DFT results

Compound; Space group; Theory; Result
Ru2ZnGa; I4/mmm; PET-OMat-S (machine-learned potential); "elastic constant C11 174.9 GPa; elastic constant C12 209.5 GPa; elastic constant C13 123.7 GPa; elastic constant C33 203.3 GPa; elastic constant C44 67.68 GPa; highest zone-centre vibration of the computed cell 220.5 cm⁻¹"
tetragonal Ta7SrO9; P4/mmm; DFT (PBEsol); "density of states within about 0.4 eV of the Fermi level 0.222 states/eV per atom; shear modulus (Hill average) 138.4 GPa; Young's modulus (Hill average) 347.2 GPa; elastic constant C11 545.0 GPa; elastic constant C12 101.5 GPa; elastic constant C13 108.8 GPa"
orthorhombic SnFeAg2S4; Fmm2; HSE06 hybrid DFT; largest spin moment on one atom 3.429 μB
cubic LaAgK2Cl6; Fm-3m; WC; volume 31 Å³/atom
rhombohedral Zr2HfS3Se3; R3; HSE06+D3(BJ); "onset of strong absorption (10 per μm) 2.270 eV; reflectance at 589 nm 35.62 %; refractive index at 589 nm 3.952; extinction coefficient at 589 nm 0.176; refractive index at 193 nm 2.537; extinction coefficient at 193 nm 1.905"
tetragonal Tl2SCl4Br2; I4/mmm; HSE06 hybrid DFT; energy of formation -0.5 eV/atom
tetragonal Ga2CuAsSe2; I-4m2; r2SCAN meta-GGA; median energy of the optical transitions 4.048 eV
monoclinic HgZn3SSe3; Pm; r2SCAN meta-GGA; calculated band gap 1.0 eV